Calculated properties

ZnMnCr2F8 [C2/m] by r2SCAN+U => vibrational free energy (50 K) 47 meV/atom, vibrational free energy (100 K) 45 meV/atom, vibrational free energy (200 K) 32 meV/atom, vibrational free energy (298 K) 10 meV/atom, vibrational free energy (600 K) -97 meV/atom, vibrational free energy (1000 K) -298 meV/atom
monoclinic Ba<sub>3</sub>P<sub>3</sub>N<sub>7</sub> [P2/c] by r2SCAN => vibrational free energy (50 K) 86 meV/atom, vibrational free energy (100 K) 84 meV/atom, vibrational free energy (200 K) 75 meV/atom, vibrational free energy (298 K) 59 meV/atom, vibrational free energy (600 K) -21 meV/atom, vibrational free energy (1000 K) -179 meV/atom
Mg3PdO2(BO3)2 [C2/m] by r2SCAN => vibrational free energy (50 K) 95 meV/atom, vibrational free energy (100 K) 95 meV/atom, vibrational free energy (200 K) 90 meV/atom, vibrational free energy (298 K) 80 meV/atom, vibrational free energy (600 K) 17 meV/atom, vibrational free energy (1000 K) -117 meV/atom
trigonal Ag<sub>2</sub>CaS<sub>2</sub> [P-3m1] by r2SCAN => vibrational free energy (50 K) 26 meV/atom, vibrational free energy (100 K) 20 meV/atom, vibrational free energy (200 K) -4 meV/atom, vibrational free energy (298 K) -39 meV/atom, vibrational free energy (600 K) -190 meV/atom, vibrational free energy (1000 K) -450 meV/atom